With LAK on r2SCAN geometries, we obtain for an In atom (neighbours O at 2.07, 2.12, 2.17, 2.18 and 2.20 Å; nearest metal In at 3.29 Å; 6.44 Å from the defect) at an O vacancy holding one H (charge 0; as H on metal; the missing O was bonded to 2 In and 1 Zn; nearest metals In at 2.0 Å, Zn at 2.1 Å, In at 2.6 Å, Ga at 3.2 Å and Ga at 3.3 Å) in melt-quenched amorphous InGaZnO4 (quench rate 270 K/ps) (remark: a learned potential made the glass; it may ionize in a larger cell; this form is never the stable one in HSE06) a N_s↑ − N_s↓ in the atom's PAW sphere of 0.008 electrons, a p-projected spin density integrated over the atomic PAW sphere of 0.002 electrons and a d-orbital spin population in the atom's PAW sphere of 0.000 electrons.